First-principles data

dissociation of adsorbed BHOC(CH3)(CHC(CH3)(O)) into acac* and BH* on Mo(111), acac: acetylacetonate by optB88-vdW//rev-vdW-DF2 (remark: the same calculation in rev-vdW-DF2 missed its lab check; the barrier may be too low, as DFT didn't follow the whole path) => activation barrier from the adsorbed reactant 0.67 eV
dissociation of adsorbed CH3CHCH2 into adsorbed CH2CHCH2 and H on CO-precovered Rh(111) (9.9 CO per nm²), surface cell area 1.01 nm² by r²SCAN+rVV10//rev-vdW-DF2 (remark: the same calculation in rev-vdW-DF2 missed its lab check on clean surfaces' barriers; the slab's lower magnetic state isn't used) => activation barrier from the adsorbed reactant 0.29 eV, reverse activation barrier from the separately adsorbed products 0.59 eV, energy of the transition state less that on the clean surface, both relative to the gas 0.72 eV